DFT results

carbon on the oxygen site near the interface of a-HfO₂ on a-InGaZn₄O₇, distance from interface 1 into the amorphous InGaZn₄O₇: 3.7 Å / HISS (remark: one site in one model; shallow levels aren't counted; a nearby site is lower; a lower state of another sort isn't counted; includes a wider rearrangement of the stack) / stable charge state at the a-InGaZn₄O₇ VBM: 6 e / defect charge state with the Fermi level at the conduction band edge of amorphous InGaZn₄O₇: 4 e